Relaxed structures from a DFT study of interstitial Cl near the interface of amorphous HfO2 on amorphous In3GaZn2O8

They can include metastable forms and reference structures, such as a clean host or a free molecule. Learned potentials proposed many of the starting structures, and made any amorphous part.

A periodic cell (ClGa20Hf80In60O320Zn40, net moment 1 μB), relaxed in HSE06:
521
Lattice="11 11 0 -11 11 0 0 0 26.6804" pbc="T T T"
O 7.969 11.935 0.01
O 5.187 14.409 0.061
Cl -3.36 18.101 0.242
In 1.646 9.185 0.282
In -9.276 9.323 0.256
O 4.338 16.924 0.328
O 4.375 5.713 0.387
O -5.974 11.075 0.551
O 4.023 11.204 0.567
Ga 0.841 4.074 0.726
O -7.534 8.366 0.716
Ga 0.789 15.137 0.722
O 3.334 8.153 0.761
O -0.472 5.398 0.934
O -0.579 16.536 0.896
In -1.318 1.821 0.967
In -1.372 12.891 0.981
Zn -5.845 12.928 1.109
Zn 4.753 12.865 1.109
O 0.295 18.874 1.127
O 0.353 7.806 1.191
O -3.974 5.375 1.412
Zn -4.095 7.454 1.432
O -3.525 9.708 1.466
O 7.567 9.691 1.476
O -3.895 15.729 1.524
O -2.146 7.362 1.582
In -1.356 9.394 1.805
O 0.598 2.607 1.905
In 4.592 9.595 1.874
O -10.231 10.279 1.888
O 0.76 10.257 1.89
In -9.038 12.004 1.936
O 0.547 13.698 1.929
O 1.91 16.145 1.9
In -1.239 20.44 1.869
O 1.943 5.04 1.97
In -6.152 9.57 1.973
Zn 5.749 15.102 2.053
In 3.632 17.61 2.115
In 3.666 6.457 2.166
Zn 7.241 11.496 2.174
In -2.144 5.28 2.353
Ga 0.714 6.419 2.403
In 1.714 12.028 2.439
O -7.414 13.235 2.421
In -2.174 16.306 2.407
Ga 0.677 17.497 2.392
Zn -3.745 11.359 2.451
O -1.719 11.411 2.512
O 9.265 11.44 2.503
O 6.312 13.244 2.461
Zn 7.074 8.145 2.585
O 3.436 13.194 2.597
O -2.078 18.546 2.574
Zn -5.101 15.016 2.718
O -1.88 3.218 2.774
O -5.629 7.673 2.756
O -4.702 13.117 2.754
O 5.214 7.724 2.887
O -1.838 14.207 2.852
O -7.853 10.498 2.959
O 3.046 10.414 3.153
O 2.056 18.434 3.223
Zn 2.965 3.815 3.326
O 2.092 7.282 3.312
Zn 3.007 14.931 3.313
O 4.617 16.066 3.329
O 5.756 10.677 3.402
O 4.573 5.039 3.578
O -5.219 10.615 3.618
O -0.515 5.921 3.668
O -0.41 16.768 3.685
In 1.509 9.156 3.763
Zn -6.651 11.952 3.824
In 1.592 20.344 3.764
O -0.72 9.1 3.907
Zn 4.28 11.879 3.882
Zn 7.613 13.487 3.913
In -0.054 3.421 4.014
Zn -3.194 13.447 4.032
In -0.038 14.563 4.04
O -0.567 20.248 4.029
O 0.638 1.38 4.341
O -3.1 5.635 4.261
O 0.651 12.344 4.321
O -3.105 16.653 4.343
In -5.225 6.536 4.611
In -1.064 11.133 4.552
In 9.92 11.22 4.558
In -1.714 18.424 4.635
In -1.772 7.376 4.68
O 7.197 8.178 4.709
O 1.808 4 4.814
In 5.672 6.588 4.774
O 1.861 15.002 4.822
O -3.726 8.074 4.878
O 7.939 11.704 4.916
O -2.996 11.668 4.978
In 6.569 10.004 5.295
In -4.376 9.892 5.392
O -7.517 12.319 5.479
O 3.482 12.331 5.538
O -1.224 3.698 5.678
O -3.952 14.108 5.729
O 7.038 14.101 5.681
O -1.219 14.673 5.719
O 3.824 17.895 5.662
O 3.783 6.91 5.758
O 1.806 9.24 5.807
O -9.121 9.276 5.811
Ga -2.93 4.656 5.87
Ga -2.923 15.665 5.917
In 2.57 5.257 6.272
O -4.711 5.51 6.349
O 4.714 9.721 6.331
In -9.47 12.214 6.254
In 1.535 12.172 6.278
In 2.599 16.278 6.273
O -6.254 9.692 6.396
O -4.71 16.531 6.417
O -0.327 11.049 6.532
O 10.651 11.074 6.549
O -1.15 18.924 6.54
O -1.131 7.922 6.563
Ga -7.63 8.438 6.56
Ga 3.324 8.482 6.581
Ga -6.77 11.402 6.899
In 7.618 12.437 6.944
Zn -5.515 14.585 6.921
Zn 5.49 14.594 6.888
Zn 0.282 20.193 6.938
Zn 0.278 9.165 7.008
Ga 4.243 11.411 6.957
In -3.397 12.423 6.983
O -3.544 10.356 7.241
O 7.413 10.364 7.177
O -5.454 12.557 7.415
O 5.564 12.574 7.42
O 3.805 4.243 7.532
O -2.223 5.314 7.478
O 0.986 5.533 7.516
O 3.822 15.249 7.528
O -2.221 16.303 7.524
O 1.002 16.526 7.51
In -0.452 3.985 7.689
In -0.436 14.978 7.706
O 0.843 2.288 7.938
O -8.287 11.325 7.908
O 2.709 11.284 7.927
O 0.842 13.261 7.943
Ga -1.876 18.048 7.947
Ga -1.873 7.045 7.958
O -1.939 2.308 8.081
O -1.935 13.293 8.1
Zn -4.636 6.046 8.169
Zn -4.636 17.047 8.232
O 2.838 8.107 8.319
O 2.867 19.081 8.302
In -0.705 11.573 8.582
In 10.31 11.581 8.576
O 7.52 7.576 8.745
O -3.483 7.556 8.752
O -4.685 15.066 8.839
O 6.331 15.072 8.819
O 0.477 20.748 8.85
O 0.459 9.759 8.885
Zn 1.455 6.727 9.014
Zn 1.465 17.729 9.002
In -3.989 9.661 9.117
In 7.028 9.683 9.082
O -0.614 7.021 9.308
O -0.613 18.019 9.287
Zn -5.598 12.309 9.427
Zn 5.427 12.33 9.437
Zn -8.872 12.939 9.367
Zn 2.118 12.941 9.385
In -8.387 9.797 9.51
In 4.293 4.463 9.58
In 2.601 9.794 9.553
O -6.018 10.381 9.595
O 5.004 10.397 9.572
In 4.311 15.457 9.568
O 9.04 10.039 9.725
O -3.73 12.232 9.737
O 7.292 12.226 9.735
In -2.988 3.345 9.76
O -0.98 4.233 9.807
O -5.73 6.404 9.834
O -1.976 10.032 9.757
In -2.99 14.349 9.761
O -0.971 15.225 9.81
O 5.263 6.411 9.861
O 3.981 13.448 9.902
O -7.021 13.453 9.907
O 2.646 5.656 10.269
Ga -0.519 8.796 10.281
O 2.661 16.646 10.254
Ga -0.502 19.796 10.251
O -0.576 1.197 10.523
O -0.581 12.192 10.531
O 1.303 8.029 10.736
O -8.691 11.444 10.74
O 1.299 19.011 10.705
Ga -1.218 5.897 10.796
O 2.303 11.448 10.756
Ga -1.21 16.904 10.778
In -4.006 7.041 10.995
In 7.002 7.068 11.005
In 3.761 7.19 11.133
In 3.774 18.182 11.112
O 1.642 2.962 11.202
O -3.004 5.255 11.182
O -4.389 9.054 11.167
O 6.643 9.086 11.155
O 1.642 13.961 11.188
O -3.002 16.271 11.161
O -1.858 7.653 11.346
In -2.484 11.576 11.257
In 8.53 11.565 11.257
O -1.847 18.662 11.329
O 3.565 9.153 11.549
Ga 5.159 10.133 11.538
In -0.398 3.025 11.589
O -7.466 9.134 11.555
Ga -5.868 10.115 11.555
In -0.395 14.024 11.592
O -2.494 2.692 11.774
O -2.495 13.699 11.77
Zn -10.243 11.381 11.852
Zn 0.746 11.371 11.86
In -7.446 12.917 11.934
In 3.557 12.915 11.934
O 4.035 4.07 12.11
In 2.021 4.781 12.125
O -0.217 9.68 12.106
O 4.044 15.057 12.112
In 2.032 15.78 12.104
O -0.2 20.686 12.077
O -0.138 5.228 12.182
O -5.591 11.873 12.23
O 5.422 11.886 12.224
O -0.13 16.232 12.162
O -5.607 6.739 12.548
O 5.393 6.761 12.549
In 1.298 8.31 12.805
In 1.327 19.321 12.769
Zn -2.964 4.194 12.917
Zn -2.96 15.216 12.893
O -2.953 10.687 13.025
O 8.069 10.694 13.036
In -1.896 8.787 13.101
In -1.871 19.793 13.087
O -0.178 1.514 13.159
O 2.591 6.593 13.184
O -0.179 12.513 13.158
O 2.587 17.585 13.168
Ga 4.967 5.107 13.267
Ga 4.972 16.086 13.278
O -8.388 12.007 13.568
O 2.614 11.996 13.562
O -5.808 9.841 13.66
O 5.208 9.863 13.67
O -4.614 15.104 13.785
O 6.384 15.081 13.817
O -0.32 7.482 13.879
O 1.231 14.92 13.938
O -0.296 18.494 13.853
O 1.224 3.935 13.969
Zn -5.141 8.037 13.985
Zn 5.876 8.058 13.977
O -3.282 7.741 14.123
O 7.731 7.729 14.082
Hf -4.641 11.398 14.202
Hf 6.361 11.424 14.213
Zn -7.631 10.365 14.324
Zn 3.375 10.358 14.325
O -1.816 4.591 14.43
Hf -0.042 5.573 14.389
O -1.801 15.59 14.399
Hf -0.024 16.58 14.351
O -8.767 8.771 14.637
Hf 1.183 2.027 14.691
O 2.224 8.764 14.662
Zn -1.212 11.735 14.69
Zn 9.788 11.726 14.697
Hf 1.197 13.029 14.681
O 4.313 5.3 15.004
O 4.316 16.293 15.012
O -5.779 12.92 15.08
O 5.202 12.922 15.111
Hf 3.133 6.992 15.344
Hf 3.128 17.995 15.329
O 0.486 10.949 15.381
O -10.504 10.953 15.389
O -2.921 11.45 15.384
O 8.075 11.46 15.391
Zn -2.724 6.714 15.593
Zn -2.707 17.716 15.563
O -0.564 2.439 15.668
O -6.11 7.969 15.683
O 4.887 7.983 15.659
O -0.549 13.437 15.655
O 1.475 5.931 15.834
Hf -5.168 14.896 15.754
Hf 5.805 14.892 15.791
O 1.491 16.891 15.79
O -5.137 10.741 16.16
O 5.87 10.767 16.18
O -8.537 13.381 16.228
O 2.466 13.365 16.231
O -0.984 16.953 16.227
O -1.006 5.943 16.271
O -7.873 10.709 16.285
O 3.111 10.718 16.273
Hf -1.755 3.859 16.449
O -4.056 5.441 16.405
O -3.505 13.813 16.368
O 7.474 13.805 16.401
Hf -1.732 14.865 16.411
O -4.054 16.456 16.374
Hf -9.622 9.725 16.664
Hf 1.362 9.745 16.665
Hf -6.654 12.207 16.82
Hf 4.34 12.189 16.86
O 7.65 7.942 17.047
O -3.356 7.934 17.087
Hf -5.185 8.933 17.205
Hf 5.821 8.934 17.185
O 2.453 18.814 17.216
O 2.507 7.844 17.28
Hf -3.199 11.925 17.304
Hf 7.788 11.916 17.319
O -6.319 14.392 17.324
O -0.206 8.293 17.385
O 4.642 14.391 17.363
O -0.202 19.29 17.362
O 0.127 4.104 17.605
O 0.165 15.126 17.574
Hf 0.664 17.423 17.604
Hf 0.63 6.415 17.659
O -1.522 10.683 17.674
O 9.478 10.686 17.661
Hf 2.007 3.313 17.91
Hf 2.045 14.318 17.905
O -2.375 4.644 18.237
O -1.733 13.092 18.209
O -2.349 15.672 18.183
O -1.752 2.073 18.25
O -5.053 12.255 18.272
O 5.949 12.274 18.332
Hf -3.923 17.018 18.338
Hf -1.95 19.807 18.328
Hf -3.926 6.013 18.37
O -5.679 7.38 18.439
O 5.304 7.384 18.398
Hf -1.954 8.807 18.365
O -6.479 9.887 18.542
O 4.495 9.916 18.477
O -3.761 10.031 18.529
O 7.23 10.026 18.515
O -9.695 10.661 18.466
O 1.289 10.693 18.459
O 2.166 5.185 18.695
O -7.623 12.886 18.655
O 3.363 12.879 18.691
O 2.207 16.191 18.701
O 0.91 2.12 19.121
O 0.901 13.159 19.128
Hf -0.499 0.557 19.22
Hf -0.503 11.578 19.214
Hf 3.584 8.155 19.308
O -5.003 15.789 19.333
Hf -0.957 3.668 19.445
Hf -7.315 8.153 19.448
Hf -5.745 13.965 19.389
Hf -0.923 14.701 19.392
O 5.98 15.791 19.353
O -0.332 5.867 19.512
O -2.658 7.182 19.519
Hf 5.24 13.979 19.474
O -0.286 16.919 19.474
O -2.651 18.188 19.472
O 1.465 7.721 19.723
O 1.57 18.742 19.761
O -0.983 9.493 20.021
Hf 5.902 10.7 20.017
O -0.951 20.473 19.979
Hf -5.042 10.705 20.057
Hf -8.473 11.663 20.062
Hf 2.502 11.678 20.108
O -4.151 13.341 20.432
O 6.828 13.416 20.535
Hf 1.519 5.792 20.628
O 3.587 6.572 20.588
Hf 1.563 16.794 20.607
O -1.149 1.924 20.706
O 2.72 9.699 20.708
O -6.463 12.012 20.698
O 4.516 12.034 20.735
O -1.194 12.973 20.672
O -2.28 15.522 20.674
O 3.676 17.546 20.689
O -2.279 4.474 20.769
O 5.094 9.021 20.804
O -8.247 9.725 20.761
O -5.894 9.03 20.914
O 0.509 3.981 21.012
O -10.338 11.178 20.986
O 0.639 11.199 20.986
O 0.479 15.04 21.003
O -6.714 14.626 21.073
Hf -1.664 17.358 21.096
Hf -1.693 6.33 21.151
Hf 0.722 9.076 21.201
O 4.334 14.668 21.216
Hf 0.733 20.081 21.179
O -3.638 10.613 21.439
O 7.312 10.627 21.4
O -8.663 12.898 21.698
O 2.3 12.928 21.735
O 0.115 6.953 21.892
Hf -3.443 14.381 21.901
O 0.144 18.005 21.863
Hf 0.365 2.134 22.046
Hf 7.471 14.467 22.024
O -2.966 18.632 22.036
Hf 4.393 5.427 22.09
O -2.881 7.642 22.133
Hf 0.289 13.176 22.055
O -4.58 16.052 22.311
Hf 4.409 16.463 22.277
O -4.574 5.216 22.409
O 2.298 5.595 22.509
Hf 3.968 9.011 22.515
O 2.279 16.606 22.519
Hf -7.058 9.173 22.608
Hf -6.8 13.131 22.626
Hf 8.175 9.514 22.687
Hf -2.667 9.561 22.73
Hf 4.14 13.101 22.701
O 2.014 8.473 22.773
O 1.995 19.588 22.821
O -0.804 20.408 22.797
O 5.056 7.231 22.948
O -0.651 9.426 22.86
O -2.127 16.38 22.977
O -2.14 5.357 23.1
O 4.219 10.938 23.068
O -6.714 11.056 23.121
O -4.738 13.296 23.186
O -2.016 13.608 23.22
O -2.154 2.59 23.31
O -6.171 7.413 23.287
O 6.174 13.315 23.299
O 0.436 11.827 23.643
O -6.89 15.043 23.591
Hf -3.916 17.561 23.564
O 0.612 0.671 23.7
O 4.054 15.021 23.716
O 0.411 3.224 23.784
Hf -3.708 6.619 23.79
Hf 1.384 6.814 23.841
O 0.472 14.335 23.778
Hf 1.417 17.877 23.766
O 7.165 8.634 24.269
O -3.624 8.663 24.295
O -2.274 10.921 24.321
O 8.557 10.888 24.29
Hf -1.28 4.167 24.539
O -7.784 12.834 24.514
Hf -1.278 15.232 24.466
O 3.895 8.946 24.627
Hf -3.399 12.695 24.65
O 3.2 12.729 24.595
Hf 7.494 12.686 24.735
Hf -0.489 21.259 24.669
Hf -0.245 10.263 24.762
O -0.022 5.802 24.926
O -7.241 9.268 24.854
O 0.013 16.93 24.86
O -5.23 5.847 25.002
O 2.936 6.337 25.014
O -4.801 11.199 24.955
O 2.859 17.336 25.02
O 5.801 5.861 25.059
O -2.399 17.3 25.052
Hf 1.194 1.897 25.236
O 0.528 8.29 25.224
Hf 3.983 10.898 25.172
O 6.037 11.264 25.204
Hf 1.139 12.968 25.187
O 0.645 19.512 25.225
Hf -6.816 11.175 25.279
O -2.999 14.58 25.335
O -2.987 3.487 25.517
Hf 3.859 4.355 25.548
O -2.572 6.259 25.489
O 1.874 10.633 25.495
Hf -6.467 7.478 25.596
Hf 3.834 15.448 25.661
Hf 4.569 7.4 25.78
Hf 7.335 9.841 26.064
Hf -3.592 9.94 26.078
O -0.131 0.575 26.168
O -0.401 3.115 26.198
O 2.157 3.555 26.216
O -0.186 11.764 26.227
O -0.437 14.274 26.183
Hf -0.836 18.164 26.219
O -1.597 20.175 26.195
Zn -4.127 4.83 26.266
Hf -0.937 7.088 26.344
O -1.58 9.206 26.263
O -5.769 14.113 26.297
O 2.155 14.546 26.261
Zn -4.318 15.556 26.374
O -4.916 8.376 26.542
O -8.601 11.367 26.489
O -3.055 12.062 26.639
O 5.587 8.98 26.658
